Simulation summary

Crystal	Space group	System	Method	Remark	Result
the aqueous conversion of [NbO(C2H3O2)(C2H4O2)(OH)2(H2O)] (distorted octahedral, singlet, ligand bound by 2 carboxyl O, protonated at carboxyl O) to [NbO(C2H3O2)(C2H4O2)(OH)2] (octahedral, singlet, ligand bound by 3 carboxyl O, protonated at carboxyl O)	-	balanced by liquid water; ligand, in any protonation state: acetate	r²SCAN-D4/SMD//B3LYP-D4 with no outer waters	not checked against measurements	standard-state Gibbs free energy change (25 °C) 8.8 kJ/mol
amorphous mixed oxide of indium, gallium and zinc in the atomic proportions 2:1:3	-	O atom (bonded to 4 Zn; 3.82 Å from the defect) at interstitial H (charge +1; as a hydroxyl; nearest metals In at 2.5 Å, In at 2.7 Å, In at 2.8 Å, Zn at 2.9 Å and Zn at 3.1 Å)	r2SCAN meta-GGA	such values missed their lab check; a learned potential made the glass	nuclear quadrupole coupling constant C_Q of ¹⁷O 2.43 MHz; electric field gradient asymmetry parameter 0.53
amorphous InGaZnO4 with 6.9 OH groups/nm²	-	C atom (in C6H16N2Zr; bonded to 2 H, N and C; one of 2 alike) of the adsorbed product of the step O-H* + O-Zr(NEtMe)3* → (O)2Zr(NEtMe)2* + HNEtMe (earlier: Zr(NEtMe)4 binds at O-H and loses NEtMe as HNEtMe), adsorption density 0.86 nm⁻²	PBEsol ΔSCF on r²SCAN+rVV10 geometries	not checked against measurements; one small patch, and a learned potential made the glass; the surface is metastable, as it has a lower form; the product may have lower forms	shift in C 1s binding energy relative to C bonded to 2 H, N and C in gas-phase Zr(NEtMe)4 (TEMAZ) -0.57 eV
amorphous mixed oxide of indium, gallium and zinc in the atomic proportions 1:1:2	-	O atom (bonded to 2 In and 2 Zn; to 2 In and 1 Zn without the defect; 2.41 Å from the defect) at interstitial H (charge -1; as H on metal; nearest metals Ga at 1.7 Å, Zn at 2.2 Å, In at 2.2 Å, Zn at 2.8 Å and In at 3.1 Å)	r2SCAN meta-GGA	not checked against measurements; a learned potential made the glass; usually not the lowest form at this charge; without the cell's charged background, about 0.2 eV higher per unit of positive charge; with the core hole its sign may differ	initial-state O 1s core-level shift (CLS) from the mean O binding energy in the defect-free film 0.09 eV; O 1s binding energy shift without final-state effects, relative to the same atom in the absence of the defect 0.22 eV
amorphous In-Ga oxide (In:Ga = 1:1)	-	Ga atom (bonded to 5 O at 1.89 to 1.98 Å), defect-free, quenched sample 7	r2SCAN meta-GGA	such values missed their lab check; a learned potential made the glass	⁷¹Ga quadrupole coupling C_Q (eQV_zz/h) 23.8 MHz; electric field gradient asymmetry parameter 0.15
Mo	Im-3m	randomly placed W atoms on Mo sites, 12.0 per 100 lattice sites, atoms at rest, averaged over directions	r²SCAN + Kubo-Greenwood on PBEsol geometries	the extrapolation to zero broadening is over 20% unsure; spin-orbit coupling, which is left out, would probably raise it	ρ_res 0.71 μΩ cm; specific residual resistivity of the defects ρ0/c 0.059 μΩ cm per % of sites
wurtzite Al0.86Sc0.14N(0001) film sandwiched between two Rh(111) electrodes under short-circuit boundary conditions	-	thickness 8 cation planes, cation-ordered alloy (zigzag chains of the less abundant cation), fcc-Rh strained in plane to the ferroelectric, atomically sharp interfaces, monodomain	LDA on r²SCAN+rVV10 geometries	the same calculation in HSE06 missed its lab check	conduction-band offset from the electrode Fermi level (P away from the interface) 1.87 eV; electron Schottky barrier height with polarization pointing toward the interface 1.96 eV; Schottky barrier for holes ΦBp (P away from the contact) 1.45 eV; hole barrier height for polarization directed toward the interface 1.36 eV
dangling bond of Ge3≡Ge• type near the Ge(001)/GeO2 interface	-	1.5 Å into the Ge from interface 2, total charge -1, reaction: Ge-H → H in one of that atom's back bonds	HSE06 + transition-state theory with a kT/h prefactor	one path at one site in one model; not checked against measurements	log10(k_rev/s⁻¹) with zero-point energy correction at 125 °C 8.7; log10(k_rev/s⁻¹) with zero-point energy correction at 400 °C 10.6
F-terminated amorphous HfO2 (6.7 F nm⁻²)	-	N atom (bonded to 2 C and Hf) of intact adsorbed HfCp(NMe2)3, adsorption density 0.84 nm⁻²	r²SCAN on r²SCAN+rVV10 geometries	one small patch, and a learned potential made the glass; the surface is metastable, as it has a lower form	initial-state Bader charge of N (no core hole) -1.26 e; net Bader charge of the core-ionized nitrogen atom, core-hole charge included -1.19 e; change in adsorbate Bader electron population from the ground state to the core-hole state (overestimates electron transfer) 0.12
surface reaction SiH4_ad → SiH3_ad + H_ad on Si-terminated MoSi2(112) (tetragonal phase) in the presence of 4.8 coadsorbed Cl per nm²	-	1.24 nm² surface supercell	harmonic transition-state theory on r²SCAN+rVV10//rev-vdW-DF2	the same calculation in rev-vdW-DF2 missed its lab check on clean surfaces' barriers; the saddle has no imaginary mode on a rigid slab	log10 of the forward rate coefficient in s⁻¹ at 200 °C 9.9; log10 of the forward rate coefficient in s⁻¹ at 300 °C 10.0; log10 of the forward rate coefficient in s⁻¹ at 400 °C 10.1
an extra Ta atom in fluorosilicate glass (SiOF) with 7% F	-	charge +1, Fermi level at mid-gap, mean over cells' lowest sites	r2SCAN meta-GGA	not checked against measurements; the glass is a bond-switching model	E_sol vs. bulk Ta 3.83 eV; dissolution energy with respect to a free Ta atom -4.08 eV
NH2NH(ad) on an Ir(211) slab preloaded with 1.6 C5H4Et groups per nm²	-	1.82 nm² surface supercell	r²SCAN+rVV10//rev-vdW-DF2	the same calculation in rev-vdW-DF2 missed its lab check on clean surfaces; the clean surface's cell may differ in width	change in E_ads with respect to the pristine surface (positive = less strongly bound) 0.29 eV